First-principles data

## AlGaB4N6 (No. 6), neutral nitrogen vacancy (V_{N}) (site 3 of 6), 24 atoms per supercell
r2SCAN meta-GGA results
remark: doubtful: the result may have an error that comes from the set-up or the analysis
avg. 1NN radial relaxation around the defect (+ outward, − inward): 0.124 Å

## GeSiC2 (No. 160), neutral carbon vacancy (V_{C}) (next to 3 Ge and 1 Si), 28 atoms per supercell
DFT (PBE) results
avg. 1NN radial relaxation around the defect (+ outward, − inward): -0.064 Å
maximum host-atom displacement: 0.111 Å

## SiGeO4 (Cmmm), neutral Si-on-Ge antisite, 24-atom cell
DFT (PBE) results
avg. 1NN radial relaxation around the defect (+ outward, − inward): -0.069 Å
maximum host-atom displacement: 0.089 Å

## LaPd2Ge2 (I4/mmm), neutral La-on-Pd antisite, 25-atom cell
r2SCAN meta-GGA results
avg. 1NN radial relaxation around the defect (+ outward, − inward): 0.302 Å
maximum host-atom displacement: 0.314 Å

## Zr4C3N (Pm-3m), neutral C-on-N antisite, 32-atom cell
DFT (PBE) results
avg. 1NN radial relaxation around the defect (+ outward, − inward): -0.005 Å
maximum host-atom displacement: 0.009 Å

## MgZn3O4 (No. 156), neutral zinc vacancy (V_{Zn}) (site 2 of 3), 32 atoms per supercell
DFT (PBEsol) results
avg. 1NN radial relaxation around the defect (+ outward, − inward): 0.187 Å
maximum host-atom displacement: 0.345 Å

## CuAgBr2 (No. 115), neutral silver vacancy (V_{Ag}), 32 atoms per supercell
r2SCAN meta-GGA results
avg. 1NN radial relaxation around the defect (+ outward, − inward): -0.146 Å
maximum host-atom displacement: 0.162 Å

## Ta2W3Ge5Si5 (No. 8), neutral silicon vacancy (V_{Si}) (next to 3 Ge, 2 Si, 1 Ta and 4 W), 45 atoms per supercell
DFT (PBEsol) results
avg. 1NN radial relaxation around the defect (+ outward, − inward): -0.019 Å
maximum host-atom displacement: 0.166 Å